First-principles data

Formula & System & Method & Remark & Result \\
\hline
amorphous In-Ga-Zn-O (In:Ga:Zn = 3:1:2) & Zn atom (with a share of the trapped electrons; neighbours O at 1.99, 2.01 and 2.08 Å; nearest metal In at 2.69 Å; 1.78 Å from the defect) at an O vacancy holding one H (charge -1; as H on metal; the missing O was bonded to 1 In and 2 Zn; nearest metals Zn at 1.8 Å, In at 1.9 Å, Zn at 1.9 Å, In at 3.1 Å and Ga at 3.5 Å) & LAK ΔSCF on r²SCAN geometries & not checked against measurements; a learned potential made the glass; it may ionize in a larger cell; metals trap two of the electrons, and in HSE06 such forms are almost never as stable as charge +1; without the cell's charged background, about 0.2 eV higher per unit of positive charge & XPS chemical shift ΔEb of the Zn 2p level relative to its mean in the defect-free film 0.15 eV \\
amorphous In-Ga-Zn oxide (In:Ga:Zn = 1:1:4) & Zn atom (neighbours O at 1.90 and 1.92 Å; H at 1.60 Å; nearest metal Zn at 2.98 Å; 1.6 Å from the defect) at an O vacancy with one H 3.0 Å away (charge -1; as H on metal; the missing O was bonded to 1 In and 2 Zn; the metals nearest to the vacant site are In at 1.5 Å, Zn at 1.7 Å, Zn at 2.6 Å, Ga at 3.1 Å and Zn at 3.1 Å) & LAK ΔSCF on r²SCAN geometries & not checked against measurements; a learned potential made the glass; metals trap two of the electrons, and in HSE06 such forms are almost never as stable as charge +1; without the cell's charged background, about 0.2 eV higher per unit of positive charge & XPS chemical shift ΔEb of the Zn 2p level relative to its mean in the defect-free film 0.33 eV \\
a-Ga-Zn-O (cation ratio Ga:Zn = 1:1) & metal atom (of those within 4 Å) whose 1s level changes most at an O vacancy (charge +2) & r²SCAN ΔSCF & not checked against measurements; a learned potential made the glass; without the cell's charged background, about 0.2 eV higher per unit of positive charge; most sites include a lasting rearrangement of the glass & avg. ΔBE(Zn 2p) (27 Zn sites, vs. mean Zn BE of the defect-free film) 0.50 eV; Zn 2p binding energy minus its mean value in the defect-free film (minimum over 27 Zn sites) -0.59 eV; XPS binding-energy shift of Zn 2p from the zinc average in the defect-free film (highest value among 27 sites where the probed atom is Zn) 1.33 eV; avg. ΔBE(Zn 2p) (7 sites bonded to 3 O, vs. mean Zn BE of the defect-free film) 0.87 eV; avg. ΔBE(Zn 2p) (20 sites bonded to 4 O, vs. mean Zn BE of the defect-free film) 0.37 eV \\
InGaZnO4 with an amorphous structure & Zn atom (neighbours O at 1.86, 1.99, 2.13 and 2.20 Å; nearest metal Ga at 2.91 Å; 2.14 Å from the defect) at an O vacancy (charge +2; the missing O was bonded to 2 Ga and 1 Zn; nearest metals Zn at 2.1 Å, Ga at 2.4 Å, Zn at 2.9 Å, Ga at 2.9 Å and In at 3.1 Å) & r²SCAN ΔSCF & not checked against measurements; a learned potential made the glass; without the cell's charged background, about 0.2 eV higher per unit of positive charge & XPS chemical shift ΔEb of the Zn 2p level relative to its mean in the defect-free film 0.42 eV \\